Calculated properties

DFT (PBEsol) gives W4BC (P2/c, no. 13) (superlattice period 1 + 1) a volume of 13 A^3/atom.